Computed values

[GGA-PBEsol] TiMo2NbC4 in P-1, neutral Nb vacancy (V_Nb), vs. pure elements, 32 atoms/cell: energy of formation = 4.65 eV
[r²SCAN] BaYMn4P4 in P4/mmm, neutral Mn vacancy (V_Mn), vs. pure elements, 40 atoms/cell (remark: doubtful: the cells may be in different spin or electronic states, so their differences needn't come from the stated change): energy of formation = 0.79 eV
[r²SCAN] Ti8Ta2C5 in P-1, neutral Ti vacancy (site 2 of 4), 30-atom cell, from the pure elements: energy of formation = 4.55 eV
[r²SCAN] Ga2SbBi in P-4m2, neutral Bi vacancy (V_Bi), vs. pure elements, 32 atoms/cell (remark: doubtful): energy of formation = 2.41 eV
[BEEF-vdW] Ta3W3Mo2 in P-1, neutral Mo-on-Ta antisite (next to 8 W), 32-atom cell, from the pure elements (remark: doubtful: it includes the strain energy of another functional's geometry): energy of formation = 0.10 eV
[BEEF-vdW] In4AsSb3 in Pm, neutral As vacancy, 32-atom cell, from the pure elements (remark: doubtful: it includes the strain energy of another functional's geometry): energy of formation = 1.68 eV
[r²SCAN] La3In4Ge in I4/mcm, neutral Ge vacancy, 32-atom cell, from the pure elements: energy of formation = 0.96 eV
[GGA-PBEsol] Y8GeAs3Te3 in R-3m, neutral N interstitial, 30-atom cell, from the pure elements: energy of formation = -1.98 eV
[SevenNet-0 (machine-learned potential)] BaIrGaO6 in P312, neutral O vacancy, 27-atom cell, from the pure elements: energy of formation = 0.32 eV
[r²SCAN] TiPd6Bi in P4/mmm, neutral Bi vacancy, 32-atom cell, from the pure elements: energy of formation = 1.25 eV
[PET-MAD-S 1.6 (machine-learned potential)] Na2AgPbCl6 in R3, neutral Cl vacancy (V_Cl) (site 2 of 2), vs. pure elements, 30 atoms/cell: energy of formation = 0.61 eV
[r2SCAN+D4] Ca6S5 in C2/m, neutral interstitial H atom (H_i), S-rich environment, 33 atoms per supercell: energy of formation = -0.71 eV
[SevenNet-l3i5 (machine-learned potential)] MgLa3Ag4 in P4/mmm, neutral Ag vacancy (V_Ag) (13-fold site), vs. pure elements, 32 atoms/cell (remark: doubtful: the cell's symmetry or starting geometry may have kept it from a lower structure): energy of formation = 0.79 eV
[HSE06] Y4InSnC2 in P-6m2, neutral Y-on-In antisite defect (Y_In), vs. pure elements, 32 atoms/cell (remark: doubtful: it includes the strain energy of another functional's geometry): energy of formation = 0.86 eV
[GGA-PBEsol] PtNi4 in I4/m, neutral Ni vacancy (V_Ni), Ni-rich environment, 30 atoms per supercell: energy of formation = 1.49 eV
[HSE06] CdHgSeTe in P3m1, neutral Te-on-Cd antisite defect (Te_Cd) (next to 4 Se), vs. pure elements, 32 atoms/cell (remark: doubtful: it includes the strain energy of another functional's geometry): energy of formation = 2.60 eV
[HSE06] HfZnGa6 in P4/mmm, neutral Ga-on-Hf antisite defect (Ga_Hf), vs. pure elements, 32 atoms/cell (remark: doubtful: it includes the strain energy of another functional's geometry): energy of formation = 2.32 eV
[r²SCAN] Nb7Mo in P4/mmm, neutral Mo-on-Nb antisite defect (Mo_Nb) (site 1 of 4), Mo-rich environment, 32 atoms per supercell: energy of formation = -0.24 eV
[GGA-PBEsol] GaBPSb in P3m1, neutral Sb vacancy, 36-atom cell, from the pure elements: energy of formation = 3.97 eV
[mBEEF] In4Ga2AlAs7 in Cm, neutral Ga interstitial (Ga_i), vs. pure elements, 42 atoms/cell (remark: doubtful: it includes the strain energy of another functional's geometry): energy of formation = 2.52 eV
[r2SCAN+rVV10] La2Ni2GeSi in P-6m2, neutral Ni vacancy (V_Ni) (next to 3 Ge), vs. pure elements, 24 atoms/cell (remark: doubtful: it includes the strain energy of another functional's geometry): energy of formation = 0.88 eV
[HSE06] MoRh2 in Cmcm, neutral Rh vacancy (V_Rh) (next to 4 Mo and 8 Rh), Rh-rich environment, 36 atoms per supercell (remark: doubtful: it includes the strain energy of another functional's geometry): energy of formation = 2.75 eV
[HSE06] Ti6Ga2N in P4/mmm, neutral Ga-on-Ti antisite defect (Ga_Ti) (14-fold site), vs. pure elements, 36 atoms/cell (remark: doubtful: it includes the strain energy of another functional's geometry): energy of formation = 2.43 eV
[HSE06] Ba2PtInO6 in Fm-3m, neutral O vacancy, 30-atom cell, from the pure elements (remark: doubtful: it includes the strain energy of another functional's geometry): energy of formation = 0.70 eV
[GGA-PBEsol] Mg2In9Sn in P4/mmm, neutral In vacancy (site 2 of 4), 24-atom cell, from the pure elements: energy of formation = 0.50 eV
[GGA-PBEsol] Mg3Sc4Hf in P4/mmm, neutral Sc vacancy (V_Sc) (next to 4 Hf, 4 Mg and 4 Sc), vs. pure elements, 32 atoms/cell: energy of formation = 2.11 eV
[r2SCAN+rVV10] NiNb2S6 in C2/m, neutral Nb vacancy (V_Nb), vs. pure elements, 27 atoms/cell: energy of formation = 6.82 eV
[LDA] MgGa2SnN4 in Pm, neutral Mg-on-Sn antisite defect (Mg_Sn), vs. pure elements, 32 atoms/cell (remark: doubtful: it includes the strain energy of another functional's geometry): energy of formation = 1.16 eV
[HSE06] PdSi2P3 in Imm2, neutral Si interstitial, 30-atom cell, from the pure elements (remark: doubtful: it includes the strain energy of another functional's geometry): energy of formation = 2.50 eV
[r²SCAN] Ga7P3As3Sb in Cm, neutral Sb-on-As antisite (site 3 of 3), 42-atom cell, from the pure elements: energy of formation = 0.76 eV
[MS0] SnGe11 in Pmm2, neutral interstitial Li atom (Li_i), Ge-rich environment, 24 atoms per supercell (remark: doubtful: it includes the strain energy of another functional's geometry): energy of formation = 0.23 eV
[r2SCAN+SOC] TaIr7 in Fm-3m, neutral Ir vacancy (V_Ir) (next to 10 Ir and 2 Ta), Ta-rich environment, 32 atoms per supercell (remark: doubtful: it includes the strain energy of another functional's geometry): energy of formation = 1.89 eV